r2SCAN+rVV10 predicts that CS2 (carbon disulfide) (space group P42/mnm) (at 2 GPa) has a V/N of 22.0 Å³/atom.